First-principles data

Calculations on Mg4Se3S [P-43m] with DFT (LDA) yield a computed smallest direct gap of 2.498 eV.